First-principles data

Calculations on ScPt [P63/mmc] with DFT (PBE) yield a ρ_calc of 9.81 g cm⁻³, a cohesive energy (E_coh) of 5.80 eV atom⁻¹ and a DOS at the Fermi level of 0.73 per eV per atom. With DFT (PBE), we obtain for half-Heusler MgPtSn a ρ_calc of 8.74 g cm⁻³, an energy above the convex hull of competing phases of -24 meV atom⁻¹, a cohesive energy (E_coh) of 4.07 eV atom⁻¹ and a DOS at the Fermi level of 0.44 per eV per atom. With r²SCAN+U+rVV10, we obtain for Mn3Al2Si3O12 [Ia-3d] a ρ_calc of 4.22 g cm⁻³ and an energy above the convex hull of competing phases of -30 meV atom⁻¹. In the lab, it shows a density of 4.2 g/cm³ (garnet (spessartite)). Calculations on tetragonal ScRh₄Al₄Si₄ [I4/mmm, tetragonal] with DFT (PBE) yield a ρ_calc of 5.86 g cm⁻³ and a cohesive energy (E_coh) of 5.19 eV atom⁻¹. Calculations on orthorhombic LaAuOSe [Cmme, orthorhombic] with r2SCAN meta-GGA yield a ρ_calc of 8.61 g cm⁻³, an energy above the convex hull of competing phases of -3 meV atom⁻¹ and a cohesive energy (E_coh) of 5.35 eV atom⁻¹. Calculations on orthorhombic BaLaFe₃O₇ [Cmm2, orthorhombic] with r²SCAN+U yield a ρ_calc of 4.99 g cm⁻³ and an energy above the convex hull of competing phases of 48 meV atom⁻¹. With r2SCAN meta-GGA, we obtain for SmPtH5 [Pmc21] a ρ_calc of 8.70 g cm⁻³. Calculations on triclinic Li₂V₅O₇ [P1̄, triclinic] with r2SCAN meta-GGA yield a ρ_calc of 4.96 g cm⁻³, an energy above the convex hull of competing phases of -14 meV atom⁻¹ and a cohesive energy (E_coh) of 5.77 eV atom⁻¹. Calculations on Nb2CBi2 [P-3m1] with r2SCAN meta-GGA yield a ρ_calc of 9.63 g cm⁻³, an energy above the convex hull of competing phases of 34 meV atom⁻¹, a cohesive energy (E_coh) of 5.33 eV atom⁻¹ and a DOS at the Fermi level of 0.45 per eV per atom. With r²SCAN+U, we obtain for MnNbO4 [I41md] a ρ_calc of 5.22 g cm⁻³ and an energy above the convex hull of competing phases of 20 meV atom⁻¹. Measurements on MnNbO4 (rutile, P42/mnm) find a density of 5.02 g/cm³ (293 K, pycnometry). With r2SCAN meta-GGA, we obtain for cubic Zr₆Co₂₃ [Fm3̄m, cubic] a ρ_calc of 8.35 g cm⁻³, an energy above the convex hull of competing phases of -40 meV atom⁻¹, a cohesive energy (E_coh) of 5.12 eV atom⁻¹ and a DOS at the Fermi level of 0.68 per eV per atom. Calculations on YCo2Si2 [I4/mmm] with r2SCAN meta-GGA yield a ρ_calc of 6.05 g cm⁻³, an energy above the convex hull of competing phases of -96 meV atom⁻¹, a cohesive energy (E_coh) of 5.34 eV atom⁻¹ and a DOS at the Fermi level of 0.42 per eV per atom.